Computed values

At the MACE-MPA-0 (machine-learned potential) level, ordered In0.5Al0.5Sb (P3m1, #156) shows a cell volume per atom of 33 Å^3/atom.

At the PET-MAD-S 1.6 (machine-learned potential) level, AlBAs2 (R3m, #160) shows a cell volume per atom of 18 Å^3/atom.